Task: estimate the harmonic transition-state theory on optB88-vdW//rev-vdW-DF2 result for the reaction COH* → CO* + H* on W(110) (remark: the same calculation in rev-vdW-DF2 missed its lab check on barriers).
Answer: base-10 logarithm of the forward reaction rate constant in s⁻¹ at 200 °C 3.7, base-10 logarithm of the forward reaction rate constant in s⁻¹ at 300 °C 5.4, base-10 logarithm of the forward reaction rate constant in s⁻¹ at 400 °C 6.5 and log10 of the backward rate constant in site⁻¹ s⁻¹ at 300 °C and unit coverages -1.6

Q: What does harmonic transition-state theory on optB88-vdW//rev-vdW-DF2 give for HCOO(a) → HCO(a) + O(a) on the Rh(111) facet (remark: the same calculation in rev-vdW-DF2 missed its lab check on barriers)?
A: The base-10 logarithm of the forward reaction rate constant in s⁻¹ at 200 °C is 0.2, the base-10 logarithm of the forward reaction rate constant in s⁻¹ at 300 °C is 2.3, the base-10 logarithm of the forward reaction rate constant in s⁻¹ at 400 °C is 3.8 and the log10 of the backward rate constant in site⁻¹ s⁻¹ at 300 °C and unit coverages is 5.2.

Task: estimate the harmonic transition-state theory on r2SCAN+rVV10//rev-vdW-DF2 result for the reaction cyclo[C(CH2CH3)(O)CHCHCHCH]* → CH3CH2C(O)CHCHCHCH* on Ru(0001) (remark: the same calculation in rev-vdW-DF2 missed its lab check on barriers).
Answer: base-10 logarithm of the forward reaction rate constant in s⁻¹ at 200 °C 7.4, base-10 logarithm of the forward reaction rate constant in s⁻¹ at 300 °C 8.4, base-10 logarithm of the forward reaction rate constant in s⁻¹ at 400 °C 9.1 and log10 kr (s⁻¹) for the reverse reaction at 300 °C 0.4

Q: What does harmonic transition-state theory on rev-vdW-DF2 give for the reaction Ti(NH3)I3* → Ti(NH2)I3* + H* on N/Ti-terminated TiN(100) (remark: this method missed its lab check on barriers)?
A: The base-10 logarithm of the forward reaction rate constant in s⁻¹ at 200 °C is 8.7, the base-10 logarithm of the forward reaction rate constant in s⁻¹ at 300 °C is 9.3, the base-10 logarithm of the forward reaction rate constant in s⁻¹ at 400 °C is 9.8 and the log10 of the backward rate constant in site⁻¹ s⁻¹ at 300 °C and unit coverages is 4.0.

Task: estimate the harmonic transition-state theory on rev-vdW-DF2 result for the reaction Ni(CO)* → Ni* + CO* on Al/Ni-terminated NiAl(110) (remark: this method missed its lab check on barriers).
Answer: base-10 logarithm of the forward reaction rate constant in s⁻¹ at 200 °C 5.1, base-10 logarithm of the forward reaction rate constant in s⁻¹ at 300 °C 6.3, base-10 logarithm of the forward reaction rate constant in s⁻¹ at 400 °C 7.2 and log10 of the backward rate constant in site⁻¹ s⁻¹ at 300 °C and unit coverages 10.5

Q: What does harmonic transition-state theory on optB88-vdW//rev-vdW-DF2 give for the reaction CH4* → CH3* + H* on Si-terminated ZrSi2(021) (axes c < a < b) (remark: the same calculation in rev-vdW-DF2 missed its lab check on barriers)?
A: The base-10 logarithm of the forward reaction rate constant in s⁻¹ at 200 °C is -2.3, the base-10 logarithm of the forward reaction rate constant in s⁻¹ at 300 °C is -0.3, the base-10 logarithm of the forward reaction rate constant in s⁻¹ at 400 °C is 1.2, the log10 of the backward rate constant in site⁻¹ s⁻¹ at 300 °C and unit coverages is -4.1 and the log₁₀ of the surface reaction probability per collision from the gas phase at 300 °C is -11.3.

Q: What does harmonic transition-state theory on RPBE//rev-vdW-DF2 give for the reaction cyclo[CCCHCHCH]* → CCHCHCHC* on Al-terminated γ-TiAl(110)?
A: The base-10 logarithm of the forward reaction rate constant in s⁻¹ at 200 °C is 10.4, the base-10 logarithm of the forward reaction rate constant in s⁻¹ at 300 °C is 10.8, the base-10 logarithm of the forward reaction rate constant in s⁻¹ at 400 °C is 11.2 and the log10 kr (s⁻¹) for the reverse reaction at 300 °C is 6.8.

Q: What does harmonic transition-state theory on rev-vdW-DF2 give for the reaction MoO(NH3)(OH)* → MoO(NH3)* + OH* on Mo/N-terminated β-Mo2N(001) (remark: this method missed its lab check on barriers)?
A: The base-10 logarithm of the forward reaction rate constant in s⁻¹ at 200 °C is 1.9, the base-10 logarithm of the forward reaction rate constant in s⁻¹ at 300 °C is 3.8, the base-10 logarithm of the forward reaction rate constant in s⁻¹ at 400 °C is 5.0 and the log10 of the backward rate constant in site⁻¹ s⁻¹ at 300 °C and unit coverages is 12.2.

Q: What does harmonic transition-state theory on RPBE//rev-vdW-DF2 give for the reaction Mo((CH3)3CN)(N(CH3)2)2* → Mo((CH3)3CN)(N(CH3)2)* + N(CH3)2* on Mo(321)?
A: The base-10 logarithm of the forward reaction rate constant in s⁻¹ at 200 °C is 11.1, the base-10 logarithm of the forward reaction rate constant in s⁻¹ at 300 °C is 11.4 and the base-10 logarithm of the forward reaction rate constant in s⁻¹ at 400 °C is 11.7.

Q: What does harmonic transition-state theory on optB88-vdW//rev-vdW-DF2 give for the reaction Ti(N(CH3)2)4* → Ti(CH3NCH2)(N(CH3)2)3* + H* on Si-terminated TiSi(210) (axes b < c < a) (remark: the same calculation in rev-vdW-DF2 missed its lab check on barriers)?
A: The base-10 logarithm of the forward reaction rate constant in s⁻¹ at 200 °C is 6.1, the base-10 logarithm of the forward reaction rate constant in s⁻¹ at 300 °C is 7.3, the base-10 logarithm of the forward reaction rate constant in s⁻¹ at 400 °C is 8.1, the log10 of the backward rate constant in site⁻¹ s⁻¹ at 300 °C and unit coverages is 9.7 and the log₁₀ of the surface reaction probability per collision from the gas phase at 300 °C is 0.0.

Q: What does harmonic transition-state theory on r2SCAN+rVV10//rev-vdW-DF2 give for the elementary step *PO → *O + *P on the Si-terminated (10-12) surface of NbSi2 (remark: the same calculation in rev-vdW-DF2 missed its lab check on barriers)?
A: The base-10 logarithm of the forward reaction rate constant in s⁻¹ at 200 °C is 10.8, the base-10 logarithm of the forward reaction rate constant in s⁻¹ at 300 °C is 11.2 and the base-10 logarithm of the forward reaction rate constant in s⁻¹ at 400 °C is 11.4.

Q: What does harmonic transition-state theory on RPBE//rev-vdW-DF2 give for the Al(CH3)3F* + IrF5* → Al(CH3)2F* + Ir(CH3)F5* step on the (110) surface of IrAl with mixed Al/Ir termination (remark: probably too high; only an estimate, as no saddle converged)?
A: The base-10 logarithm of the per-site forward rate constant in s⁻¹ at 200 °C and unit coverages is -6.6, the base-10 logarithm of the per-site forward rate constant in s⁻¹ at 300 °C and unit coverages is -2.9, the base-10 logarithm of the per-site forward rate constant in s⁻¹ at 400 °C and unit coverages is -0.4 and the log10 of the backward rate constant in site⁻¹ s⁻¹ at 300 °C and unit coverages is -2.9.

Q: What does harmonic transition-state theory on RPBE//rev-vdW-DF2 give for the reaction Hf(N(CH3)2)2N* + H* → Hf(N(CH3)2)N* + HN(CH3)2* on Hf/N-terminated HfN(100) (remark: the program warned about an electronic state; the saddle is only one stage's, and another may be higher; a much lower path may exist; DFT didn't follow the whole path)?
A: The base-10 logarithm of the per-site forward rate constant in s⁻¹ at 200 °C and unit coverages is -14.6, the base-10 logarithm of the per-site forward rate constant in s⁻¹ at 300 °C and unit coverages is -9.7, the base-10 logarithm of the per-site forward rate constant in s⁻¹ at 400 °C and unit coverages is -6.3 and the log10 of the backward rate constant in site⁻¹ s⁻¹ at 300 °C and unit coverages is 3.3.

Task: estimate the harmonic transition-state theory on RPBE//rev-vdW-DF2 result for formation of cyclo[C(CH3)CH2CH2CH2CH2]* and H* from cyclo[CH(CH3)CH2CH2CH2CH2]* on the Ir(111) facet (remark: the reactant is unbound in this method, so this means little).
Answer: base-10 logarithm of the forward reaction rate constant in s⁻¹ at 200 °C 1.1, base-10 logarithm of the forward reaction rate constant in s⁻¹ at 300 °C 3.1 and base-10 logarithm of the forward reaction rate constant in s⁻¹ at 400 °C 4.5

Q: What does harmonic transition-state theory on RPBE//rev-vdW-DF2 give for formation of cyclo[CH2CH2CH2CH2CH]* and H* from cyclo[CH2CH2CH2CH2CH2]* on the Co(0001) facet (remark: the reactant is unbound in this method, so this means little)?
A: The base-10 logarithm of the forward reaction rate constant in s⁻¹ at 200 °C is 1.2, the base-10 logarithm of the forward reaction rate constant in s⁻¹ at 300 °C is 3.1 and the base-10 logarithm of the forward reaction rate constant in s⁻¹ at 400 °C is 4.5.

Task: estimate the harmonic transition-state theory on optB88-vdW//rev-vdW-DF2 result for the elementary step Al(N(CH3)2)2(Me-amd)* → Al(N(CH3)2)2* + Me-amd* on the mixed Al/Co termination of CoAl(110) (Me-amd: N,N'-dimethylacetamidinate) (remark: the same calculation in rev-vdW-DF2 missed its lab check on barriers; the program warned about an electronic state).
Answer: base-10 logarithm of the forward reaction rate constant in s⁻¹ at 200 °C 8.7, base-10 logarithm of the forward reaction rate constant in s⁻¹ at 300 °C 9.4, base-10 logarithm of the forward reaction rate constant in s⁻¹ at 400 °C 9.9, log10 of the backward rate constant in site⁻¹ s⁻¹ at 300 °C and unit coverages 4.8 and log₁₀ of the surface reaction probability per collision from the gas phase at 300 °C 0.0

Q: What does harmonic transition-state theory on RPBE//rev-vdW-DF2 give for Ta(CH3O)(NH3)* dissociation into Ta(NH3)* + CH3O* on the nitrogen-terminated (10-11) surface of ε-TaN?
A: The base-10 logarithm of the forward reaction rate constant in s⁻¹ at 200 °C is -3.4, the base-10 logarithm of the forward reaction rate constant in s⁻¹ at 300 °C is -0.8, the base-10 logarithm of the forward reaction rate constant in s⁻¹ at 400 °C is 1.0 and the log10 of the backward rate constant in site⁻¹ s⁻¹ at 300 °C and unit coverages is 2.7.

Q: What does harmonic transition-state theory on optB88-vdW//rev-vdW-DF2 give for the fragmentation of adsorbed SiHCH3 into CH3 and SiH adspecies on Si-terminated t-WSi2(112) (remark: the same calculation in rev-vdW-DF2 missed its lab check on barriers; the surface itself rearranges)?
A: The base-10 logarithm of the forward reaction rate constant in s⁻¹ at 200 °C is 0.4, the base-10 logarithm of the forward reaction rate constant in s⁻¹ at 300 °C is 2.5, the base-10 logarithm of the forward reaction rate constant in s⁻¹ at 400 °C is 4.0 and the log10 of the backward rate constant in site⁻¹ s⁻¹ at 300 °C and unit coverages is 0.5.

Task: estimate the harmonic transition-state theory on r2SCAN+rVV10//rev-vdW-DF2 result for the elementary step CH2NHC* + * → CH2NC* + H* on CoSi2(111) with Si termination (remark: the same calculation in rev-vdW-DF2 missed its lab check on barriers).
Answer: base-10 logarithm of the forward reaction rate constant in s⁻¹ at 200 °C -0.5, base-10 logarithm of the forward reaction rate constant in s⁻¹ at 300 °C 1.9, base-10 logarithm of the forward reaction rate constant in s⁻¹ at 400 °C 3.6 and log10 of the backward rate constant in site⁻¹ s⁻¹ at 300 °C and unit coverages 3.5

Q: What does harmonic transition-state theory on rev-vdW-DF2 give for the reaction TiCl2* + H* → TiCl* + HCl* on Al-terminated Al3Ti(110) (remark: this method missed its lab check on barriers)?
A: The base-10 logarithm of the per-site forward rate constant in s⁻¹ at 200 °C and unit coverages is -7.1, the base-10 logarithm of the per-site forward rate constant in s⁻¹ at 300 °C and unit coverages is -3.3, the base-10 logarithm of the per-site forward rate constant in s⁻¹ at 400 °C and unit coverages is -0.7 and the log10 of the backward rate constant in site⁻¹ s⁻¹ at 300 °C and unit coverages is 12.0.

Task: estimate the harmonic transition-state theory on RPBE//rev-vdW-DF2 result for SiBr2I* → SiBrI* + Br* on the Si-terminated C54-TiSi2(111) surface.
Answer: base-10 logarithm of the forward reaction rate constant in s⁻¹ at 200 °C 11.3, base-10 logarithm of the forward reaction rate constant in s⁻¹ at 300 °C 11.5, base-10 logarithm of the forward reaction rate constant in s⁻¹ at 400 °C 11.7 and log10 of the backward rate constant in site⁻¹ s⁻¹ at 300 °C and unit coverages 10.7

Task: estimate the harmonic transition-state theory on rev-vdW-DF2 result for the reaction CH2CHCCH* → CH2CHCC* + H* on Al-terminated Al3Ta(110) (remark: this method missed its lab check on barriers).
Answer: base-10 logarithm of the forward reaction rate constant in s⁻¹ at 200 °C 1.9, base-10 logarithm of the forward reaction rate constant in s⁻¹ at 300 °C 3.9, base-10 logarithm of the forward reaction rate constant in s⁻¹ at 400 °C 5.4, log10 of the backward rate constant in site⁻¹ s⁻¹ at 300 °C and unit coverages 5.5 and log₁₀ of the surface reaction probability per collision from the gas phase at 300 °C 0.0

Q: What does harmonic transition-state theory on RPBE//rev-vdW-DF2 give for the CH2OH* → CH2* + OH* step on the Si-terminated PtSi(011) surface, indexed with b < a < c?
A: The base-10 logarithm of the forward reaction rate constant in s⁻¹ at 200 °C is 5.1, the base-10 logarithm of the forward reaction rate constant in s⁻¹ at 300 °C is 6.4, the base-10 logarithm of the forward reaction rate constant in s⁻¹ at 400 °C is 7.3 and the log10 of the backward rate constant in site⁻¹ s⁻¹ at 300 °C and unit coverages is -2.3.

Task: estimate the harmonic transition-state theory on r2SCAN+rVV10//rev-vdW-DF2 result for the reaction AlH2(acac)* → AlH(acac)* + H* on Al-terminated RuAl(100) (acac: acetylacetonate) (remark: the same calculation in rev-vdW-DF2 missed its lab check on barriers).
Answer: base-10 logarithm of the forward reaction rate constant in s⁻¹ at 200 °C 5.5, base-10 logarithm of the forward reaction rate constant in s⁻¹ at 300 °C 6.9, base-10 logarithm of the forward reaction rate constant in s⁻¹ at 400 °C 7.9, log10 of the backward rate constant in site⁻¹ s⁻¹ at 300 °C and unit coverages 10.1 and log₁₀ of the surface reaction probability per collision from the gas phase at 300 °C 0.0

Task: estimate the harmonic transition-state theory on r2SCAN+rVV10//rev-vdW-DF2 result for the reaction NiO(dmap)* → Ni(dmap)* + O* on Ni(111) (dmap: 1-dimethylamino-2-propoxide) (remark: the same calculation in rev-vdW-DF2 missed its lab check on barriers).
Answer: base-10 logarithm of the forward reaction rate constant in s⁻¹ at 200 °C 9.0, base-10 logarithm of the forward reaction rate constant in s⁻¹ at 300 °C 9.6, base-10 logarithm of the forward reaction rate constant in s⁻¹ at 400 °C 10.1 and log10 of the backward rate constant in site⁻¹ s⁻¹ at 300 °C and unit coverages 11.7

Task: estimate the harmonic transition-state theory on RPBE//rev-vdW-DF2 result for the reaction NiCp2* → Ni(Cp)* + (Cp)* on Ni/Si-terminated NiSi(111) precovered with 2.6 Si per nm² (A = 1.54 nm²) (remark: the path may rise further; only an estimate, as no saddle converged; may be too fast, as any rise to the separated fragments isn't counted).
Answer: base-10 logarithm of the forward reaction rate constant in s⁻¹ at 200 °C -2.6, base-10 logarithm of the forward reaction rate constant in s⁻¹ at 300 °C 0.2, base-10 logarithm of the forward reaction rate constant in s⁻¹ at 400 °C 2.2 and log₁₀ of the surface reaction probability per collision from the gas phase at 300 °C -15.3

Q: What does harmonic transition-state theory on optB88-vdW//rev-vdW-DF2 give for SiH4(a) + Cl(a) → SiH3(a) + HCl(a) on Mo3Si(110) (Si-terminated) (remark: the same calculation in rev-vdW-DF2 missed its lab check on barriers)?
A: The base-10 logarithm of the per-site forward rate constant in s⁻¹ at 200 °C and unit coverages is -0.1, the base-10 logarithm of the per-site forward rate constant in s⁻¹ at 300 °C and unit coverages is 2.3, the base-10 logarithm of the per-site forward rate constant in s⁻¹ at 400 °C and unit coverages is 4.0 and the log10 of the backward rate constant in site⁻¹ s⁻¹ at 300 °C and unit coverages is 10.1.